First-principles data

compound	system	theory	remark	Eb (positive if bound) vs. interstitial F 7.0 Å into amorphous InGaZnO4, EF at the valence band maximum of amorphous InGaZnO4 [eV]
oxygen vacancy with incorporated fluorine near the interface of amorphous SiO2 on amorphous InGaZnO4, model 2	z = 2.3 Å into amorphous InGaZnO4, with z = 0 at interface 1	DFT-r2SCAN	one site in one model; the defect moves or rebonds away from this site; an unsure charge correction; a lower structure may be missing; not checked against measurements	0.64